DFT results

Ru3NdSi2 (P6/mmm)
functional: PBE
electronic density of states near the Fermi level (within about 0.2 eV): 1.008 states/eV per atom

Ga2ScAu (Fm-3m)
functional: r2SCAN
calculated E_gap: 0.00 eV

AgHf2 (Fmmm)
functional: PBE
calculated E_gap: 0.00 eV

PbGe7 (P3m1)
functional: PBE
electronic density of states near the Fermi level (within about 0.2 eV): 0.152 states/eV per atom

ZnHgSTe (R3m)
functional: MACE-MPA-0 (machine-learned potential)
K0: 45 GPa

Pt2VTe6 (C2/m)
functional: LDA
electronic density of states near the Fermi level (within about 0.2 eV): 0.622 states/eV per atom
spin polarisation near the Fermi level: 49.92 %
max. atomic spin moment ms: 1.619 Bohr magnetons

Li2ZnTiH8 (P-1), at 5 GPa
functional: PBE0
calculated minimum direct band gap: 2.970 eV

ZrGeTe (P4/nmm), uniaxial strain ε = +2.4% along [001]
functional: PET-OMat-S+D3(BJ) (machine-learned potential)
remark: without LO-TO splitting
highest phonon wavenumber at q = 0 (without LO–TO splitting): 233 1/cm

orthorhombic bismuth nickelate
functional: PBE
electronic density of states near the Fermi level (within about 0.4 eV): 0.456 states/eV per atom

ZnCdNiFe (Pmm2), under biaxial strain of +2.4% in the (001) plane
functional: PBE
a-axis length: 2.821 Å
unit-cell edge length b: 4.478 Å
c lattice constant: 4.654 Å
theoretical density: 8.258 g/cc
nearest-neighbor distance averaged over all atoms: 2.638 Å
minimum distance from Ni to its nearest neighbors: 2.564 Å

Ga2CO (P-6m2)
functional: LDA
theoretical density: 6.190 g/cc
nearest-neighbor distance averaged over all atoms: 1.994 Å
a-axis length: 3.454 Å
c lattice constant: 4.348 Å
average Ga-site bond length (5 nearest neighbors): 2.066 Å

Na2Se (sodium selenide) (P6_3/mmc), under an applied pressure of 0.5 GPa
functional: PBE
remark: without LO-TO splitting
highest phonon wavenumber at q = 0 (without LO–TO splitting): 230 1/cm

ZnO (zinc oxide) (P4_2/mnm)
functional: r2SCAN
calculated E_gap: 1.14 eV
experimental value: ZnO (wurtzite, P63mc): band gap 3.37 eV

Sr2ZrTiO6 (P4/mmm)
functional: PBE
formation energy: -3.19 eV/atom

Zr3HfS8 (P-4m2)
functional: HSE06@PBE
calculated minimum direct band gap: 1.884 eV

zinc metasilicate ilmenite
functional: PBE
polycrystalline shear modulus in the Voigt-Reuss-Hill approximation: 59.31 GPa
VRH Young's modulus: 160.4 GPa
single-crystal elastic constant C11: 400.0 GPa
single-crystal elastic constant C12: 146.6 GPa
single-crystal elastic constant C13: 77.41 GPa